DFT results

lithium osmium tantalum oxide Li4OsTaO7 (P1) by DFT (r2SCAN) → formation energy from the elements -2.20 eV atom⁻¹
NbSiSeBr7 (C2), treated as non-magnetic by r2SCAN+D4 → formation energy from the elements -0.92 eV atom⁻¹
MnBO3 (R-3) by r2SCAN+U+rVV10 → formation energy from the elements -2.33 eV atom⁻¹
Y2Th5O13 (P1) by DFT (r2SCAN) → formation energy from the elements -4.05 eV atom⁻¹
niobium cobalt silicide NbCoSi (Pnma) by DFT (r2SCAN) → formation energy from the elements -0.69 eV atom⁻¹
ScCs3SiS5 (C2/m) by hybrid DFT (HSE06) → formation energy from the elements -1.45 eV atom⁻¹
intermetallic HfAuAl (R3m) by DFT (r2SCAN) → formation energy from the elements -0.59 eV atom⁻¹
lithium nickel nitride Li5NiN2 (P6/mmm) by DFT (r2SCAN) → formation energy from the elements -0.41 eV atom⁻¹
Na5Mn6Sb4P2 (I4/mmm) by DFT (PBE) → formation energy from the elements -0.24 eV atom⁻¹
Eu2Ba3O5Br (Pmmm) by r2SCAN+rVV10 → formation energy from the elements -2.93 eV atom⁻¹
nickel manganese selenide NiMnSe3 (P2_1/c) by r2SCAN+rVV10 → formation energy from the elements -0.39 eV atom⁻¹
Ga2LiIBr6 (P1) by r2SCAN+rVV10 → formation energy from the elements -1.02 eV atom⁻¹
manganese iron boride MnFe3B (Amm2) by DFT (r2SCAN) → formation energy from the elements -0.13 eV atom⁻¹
Eu(OH)2 (Pnma) by DFT (PBE) → formation energy from the elements -1.78 eV atom⁻¹
intermetallic SrRh2Cu3 (Cmmm) by DFT (r2SCAN) → formation energy from the elements -0.14 eV atom⁻¹
AuTeI (P21/c) by r2SCAN+D3 → formation energy from the elements -0.13 eV atom⁻¹